First-principles data

crystal; symmetry; theory; remark; energy of mixing from Ba2IrCuO6 and Ba2IrCuS6 in the I4/m structure [meV/atom]
Ba2CuIrO2S4; C2/m; LDA; doubtful: it includes the strain energy of another functional's geometry; 38.29